First-principles data

- [Ce(C2H6O2)(H2O)6]3+ in water, distorted square antiprismatic, doublet, ligand bound by 2 alcohol OH, protonated at coordinated alcohol O ×2; ligand, in any protonation state: ethylene glycol: B3LYP-D4/C-PCM with no outer waters oxygen–hydrogen bond length for the most positive hydrogen 0.971 Å, vibrational ZPE 599.7 kJ mol⁻¹, cerium coordination number (CN) 8
- aqueous-phase [Ru(C3H4N2)2(OH)(H2O)3]2+, octahedral, doublet, ligand bound by 2 ring N, protonated at ring N ×2; ligand, in any protonation state: imidazole: B3LYP-D4/C-PCM with no outer waters oxygen–hydrogen bond length for the most positive hydrogen 0.972 Å, vibrational ZPE 624.5 kJ mol⁻¹, ruthenium coordination number (CN) 6
- aqueous [Sc(H2PO4)2(H2O)4]⁺, octahedral, singlet, ligand bound by 2 phosphoryl O, protonated at phosphoryl O ×4; ligand, in any protonation state: phosphate: B3LYP-D4/C-PCM with no outer waters oxygen–hydrogen bond length for the most positive hydrogen 0.972 Å, vibrational ZPE 455.4 kJ mol⁻¹, scandium coordination number (CN) 6
- [VCl2(OH)2(H2O)2]⁻ in aqueous solution, six-coordinate octahedral, total spin 1: B3LYP-D4/C-PCM with no outer waters oxygen–hydrogen bond length for the most positive hydrogen 0.971 Å, vibrational ZPE 202.5 kJ mol⁻¹, vanadium coordination number (CN) 6
- aqueous [Cr(C2H3O2)(OH)(H2O)4]⁺ ion, octahedral, quartet, ligand bound by 1 carboxyl O; ligand, in any protonation state: acetate: B3LYP-D4/C-PCM with no outer waters oxygen–hydrogen bond length for the most positive hydrogen 0.972 Å, vibrational ZPE 432.0 kJ mol⁻¹, chromium coordination number (CN) 6
- [Ge(C2H2O3)(OH)3]⁻ in aqueous solution, trigonal bipyramidal, singlet, ligand bound by 1 alcohol O and 1 carboxyl O; ligand, in any protonation state: glycolate: B3LYP-D4/C-PCM with no outer waters oxygen–hydrogen bond length for the most positive hydrogen 0.969 Å, vibrational ZPE 226.0 kJ mol⁻¹, germanium coordination number (CN) 5
- aqueous [Ag(NO3)2(H2O)2]⁻, roughly seesaw, singlet, ligand bound by 2 O; ligand, in any protonation state: nitrate: B3LYP-D4/C-PCM with no outer waters oxygen–hydrogen bond length for the most positive hydrogen 0.970 Å, vibrational ZPE 208.3 kJ mol⁻¹, silver coordination number (CN) 4
- aqueous-phase [Ba(H2SiO4)(H2O)8], distorted capped square antiprismatic, singlet, ligand bound by 1 O, protonated at O ×2; ligand, in any protonation state: silicate: B3LYP-D4/C-PCM with no outer waters oxygen–hydrogen bond length for the most positive hydrogen 0.969 Å, vibrational ZPE 586.6 kJ mol⁻¹, barium coordination number (CN) 9
- aqueous [WOCl2(OH)3]²⁻, octahedral, doublet: B3LYP-D4/C-PCM with no outer waters oxygen–hydrogen bond length for the most positive hydrogen 0.970 Å, vibrational ZPE 114.0 kJ mol⁻¹, tungsten coordination number (CN) 6
- aqueous-phase [ScCl(H2O)5]2+, singlet octahedral complex: B3LYP-D4/C-PCM with no outer waters oxygen–hydrogen bond length for the most positive hydrogen 0.971 Å, vibrational ZPE 316.5 kJ mol⁻¹, scandium coordination number (CN) 6
- aqueous [SnCl2(H2O)], trigonal pyramidal, singlet: B3LYP-D4/C-PCM with no outer waters oxygen–hydrogen bond length for the most positive hydrogen 0.974 Å, vibrational ZPE 68.2 kJ mol⁻¹, tin coordination number (CN) 3
- aqueous [Bi(CH3N5)(OH)2(H2O)3]⁺, distorted octahedral, singlet, ligand bound by 1 ring N, protonated at ring N; ligand, in any protonation state: 5-aminotetrazolate: B3LYP-D4/C-PCM with no outer waters oxygen–hydrogen bond length for the most positive hydrogen 0.972 Å, vibrational ZPE 422.2 kJ mol⁻¹, bismuth coordination number (CN) 6